Computed values

| crystal | symmetry | functional | result |
|---|---|---|---|
| V6Rh5Ir | C2/m, no. 12 | r2SCAN | mean Bader charge (V) 1.08 e; mean Bader charge (Rh) -1.01 e; mean Bader charge (Ir) -1.42 e |
| Mg11Mn2O13 | Immm, no. 71 | r2SCAN+U | mean Bader charge (Mg) 1.74 e; mean Bader charge (Mn) 1.46 e; mean Bader charge (O) -1.70 e |
| Co2Ni8Pd | C2/m | r2SCAN | mean Bader charge (Co) 0.19 e; mean Bader charge (Ni) 0.00 e; mean Bader charge (Pd) -0.39 e |
| BaRhSi | P4/nmm | r2SCAN+rVV10 | mean Bader charge (Ba) 0.97 e; mean Bader charge (Rh) -1.04 e; mean Bader charge (Si) 0.07 e |
| Ba2TaO3N | Immm, no. 71 | r2SCAN | mean Bader charge (Ba) 1.51 e; mean Bader charge (Ta) 2.82 e; mean Bader charge (O) -1.39 e; mean Bader charge (N) -1.69 e |
| Sn4O(PO4)2 | P-1, no. 2 | r2SCAN | mean Bader charge (Sn) 1.44 e; mean Bader charge (P) 3.88 e; mean Bader charge (O) -1.50 e |
| ZrMoAl | Imma, no. 74 | r2SCAN | mean Bader charge (Zr) 1.26 e; mean Bader charge (Mo) -1.52 e; mean Bader charge (Al) 0.26 e |
| MgSb2Se4 | C2/m, no. 12 | r2SCAN+rVV10 | mean Bader charge (Mg) 1.66 e; mean Bader charge (Sb) 1.03 e; mean Bader charge (Se) -0.93 e |
| C11H13CuNO6 | P21, no. 4 | r2SCAN+rVV10 | mean Bader charge (N) -1.10 e; mean Bader charge (H) 0.23 e; mean Bader charge (Cu) 1.24 e; mean Bader charge (C) 0.40 e; mean Bader charge (O) -1.24 e |
| RbAg2TiF8 | P-1, no. 2 | r2SCAN | mean Bader charge (Rb) 0.92 e; mean Bader charge (Ag) 1.05 e; mean Bader charge (Ti) 2.54 e; mean Bader charge (F) -0.69 e |
| La2GaN3 | C2/c, no. 15 | r2SCAN | mean Bader charge (La) 1.87 e; mean Bader charge (Ga) 1.48 e; mean Bader charge (N) -1.74 e |
| HfFe3Ge2 | P63/mmc, no. 194 | r2SCAN | mean Bader charge (Hf) 1.59 e; mean Bader charge (Fe) 0.04 e; mean Bader charge (Ge) -0.86 e |
| Ca2RhZn | P21/m, no. 11 | r2SCAN | mean Bader charge (Ca) 1.31 e; mean Bader charge (Rh) -1.88 e; mean Bader charge (Zn) -0.74 e |
| Ta3V8Sn | P3m1, no. 156 | r2SCAN | mean Bader charge (Ta) 0.24 e; mean Bader charge (V) -0.01 e; mean Bader charge (Sn) -0.65 e |
| Ba4P2I | R-3m | r2SCAN+rVV10 | mean Bader charge (Ba) 1.16 e; mean Bader charge (P) -1.91 e; mean Bader charge (I) -0.82 e |
| Ca2Mg6In3 | P-62m, no. 189 | r2SCAN | mean Bader charge (Ca) 1.39 e; mean Bader charge (Mg) 0.99 e; mean Bader charge (In) -2.75 e |